Simulation summary

[r2SCAN ΔSCF on r2SCAN+rVV10 geometries] Ru(0001) with one fcc-bound H atom per top-layer Ru atom, surface Ru atom (bonded to 2 H and 9 Ru; level with the adsorbate-free surface's top heavy atom; one of 3 alike) beside reacted SiMe2(NMe2)2 (turned into C6H19N2Si (with H from the slab, with no bond to the surface)), coverage 0.99 per nm² (remark: its lab check passed, but had no case like this; other products may be lower): core-level Ru 3d5/2 binding energy (from the Fermi level, calibrated to one measured line) = 279.72 eV, core-level Ru 3d5/2 binding-energy shift (relative to the substrate's own line) = -0.28 eV, initial-state part of the Ru 3d5/2 shift (relative to the substrate's own line) = -0.22 eV, final-state (screening) part of the Ru 3d5/2 shift (relative to the substrate's own line) = -0.06 eV
[RPBE ΔSCF on r2SCAN+rVV10 geometries] bare, unpassivated (110) RuAl, surface Ru atom (bonded to 6 Al and 4 Ru, and to Br of the adsorbate; 0.1 Å above the adsorbate-free surface's top heavy atom; one of 4 alike) beside intact adsorbed TiBr4, coverage 1.00 per nm² (remark: its lab check passed, but had no case like this; partly dissociated, with a bond stretched by over 18%; its calibration, in a metal, may not carry over; at best metastable, as a reacted form is lower): core-level Ru 3d5/2 binding energy (from the Fermi level, calibrated to one measured line) = 278.67 eV